According to DD-PBE0 on HSE06 geometries, a titanium–oxygen divacancy in antiferrodistortive strontium titanate (charge -1, spin 1/2, on the O site with 4 Sr and 2 Ti at a mean 2.49 Å, about C1 symmetry, nucleus: Ti with 6 O at 1.85 to 2.08 Å, 3.94 Å from the atom with the most spin) (remark: this charge is never the stable one; some of the distortion may be the host's own) has a ⁴⁷Ti isotropic hyperfine coupling constant of 0.75 MHz, an A_dip(⁴⁷Ti) (A∥ = A_iso + 2A_dip) of -0.14 MHz, a quadrupole coupling constant eQV_zz/h for titanium-47 of 6.90 MHz and an atomic spin population (Voronoi partitioning) of -0.005 electrons. At the DD-PBE0 on HSE06 geometries level, a substitutional iron impurity at the titanium site in rutile titanium dioxide (charge 0, spin 2, about D2h symmetry, nucleus: Ti with 6 O at 1.93 to 1.99 Å, 2.9 Å from the atom with the most spin, mean of 2 alike) (remark: hardly checked against measurements for such a metal) shows a ⁴⁷Ti isotropic hyperfine coupling constant of -2.05 MHz and an A_dip(⁴⁷Ti) (A∥ = A_iso + 2A_dip) of -0.32 MHz. According to HSE06, a pair made of a vacancy on the nitrogen sublattice and a substitutional titanium impurity at the silicon site in beta-silicon nitride (charge -2, spin 1/2, on the N site with 3 Si at a mean 1.74 Å, about Cs symmetry, nucleus: Ti with 3 N at 2.00 to 2.02 Å, part of the defect and with the most spin) (remark: transition-metal guests' couplings missed their lab check; much of the isotropic part may be the PAW potential's error; the orbital term is left out, and may be large) has a ⁴⁷Ti isotropic hyperfine coupling constant of 27.8 MHz. According to r²SCAN on HSE06 geometries, a titanium interstitial defect in baddeleyite-type hafnium oxide (charge +3, spin 1/2, about C1 symmetry, nucleus: Ti with 6 O at 1.89 to 2.67 Å and 2 Hf at 2.57 to 2.69 Å, part of the defect and with the most spin) (remark: transition-metal guests' couplings missed their lab check; much of the isotropic part may be the PAW potential's error; the orbital term is left out, and may be large; in a test radical the isotropic part was over 25% off the all-electron value) has a ⁴⁷Ti isotropic hyperfine coupling constant of -2.36 MHz.